Task: estimate the revTPSS result for α-CsCl (Pm-3m).
Answer: longitudinal velocity of sound 2.67 km s⁻¹, shear wave velocity 1.57 km s⁻¹ and Θ_D 156 K
In experiments on it, the longitudinal speed of sound is 2.809 km/s (CsCl type, 298 K, Hill average from single-crystal constants, ultrasonic pulse), the transverse speed of sound is 1.576 km/s (CsCl type, 293 K, Hill average from single-crystal constants, ultrasonic pulse) and the Debye temperature is 175 K.